Calculated properties

Compound	Case	Method	Remark	Energy relative to 0.875 perovskite BaZrO3 + 0.125 perovskite CaZrO3 [meV per formula unit]
perovskite BaZrO3 with 1 Ba replaced by Ca in a supercell of 8 formula units	under stress-free conditions	r²SCAN+rVV10	not checked against measurements	105.6